formula & symmetry & case & theory & remark & result & experimental value \\
\hline
monoclinic Nb$_2$PdS$_6$ & C2/m, no. 12 & - & rev-vdW-DF2 & - & density of states N(E) averaged over approximately E$_F$ ± 0.2 eV 0.169 states/eV per atom & - \\
tetragonal Al$_2$Ti & I4$_1$/amd, no. 141 & - & r2SCAN & - & unit-cell parameter a 3.949 Å; c-axis length 24.14 Å; density ρ 3.592 g cm⁻³; mean nearest-neighbour distance 2.726 Å; shortest Ti nearest-neighbour distance 2.729 Å; longest Ti bond length in the first coordination shell 3.008 Å & a = 3.976, c = 24.36 Å (HfGa2 type), density 3.512 g/cm³ (X-ray density) \\
tetragonal CoIr & I4$_1$/amd, no. 141 & - & PET-OMat-S (machine-learned potential) & without LO-TO splitting & highest Γ-point phonon frequency 220 cm⁻¹ & - \\
Co4Si & I4/m & spins alternating (001) planes & MVS & - & net magnetic moment μ 0.00 μB per atom & - \\
monoclinic Rh$_5$CrV$_2$ & Cm, no. 8 & - & PBEsol & - & net magnetic moment μ 0.00 μB per atom & - \\
ZrNbAg12Sb2 & I4/mmm & - & PBEsol & - & mean atomic volume 18.2 Å³/atom & - \\
arsenic triselenide (As$_2$Se$_3$) & - & 2D slab, +2.4% biaxial strain in its plane & HSE06@PBE & - & electron affinity (EA) 4.57 eV & - \\
trigonal Mg$_8$SSe$_7$ & P3m1, no. 156 & -4.5% biaxial strain in the (0001) plane & HSE06 & - & effective mass of electrons 0.22 m_0 & - \\
tetragonal Ti$_5$Co$_4$Nb & P4/mmm, no. 123 & - & SevenNet-0 (machine-learned potential) & doubtful: it relaxed to a cell whose proportions differ from the given one's by over 8% & mean atomic volume 14.1 Å³/atom & - \\
rhombohedral GaIn$_3$Te$_2$Se$_2$ & R3m, no. 160 & - & rev-vdW-DF2 & - & formation energy from the elements -0.36 eV/atom & - \\
hexagonal CoPt$_2$AuGe$_2$ & P$\bar{6}$m2, no. 187 & - & r2SCAN & - & minimum optical phonon frequency ω$_{min}$ at the Γ point (imaginary modes negative) -116.7 cm⁻¹ & - \\
orthorhombic Pb$_2$SO & Pmma, no. 51 & - & MACE-MPA-0 (machine-learned potential) & - & minimum optical phonon frequency ω$_{min}$ at the Γ point (imaginary modes negative) -187.8 cm⁻¹ & - \\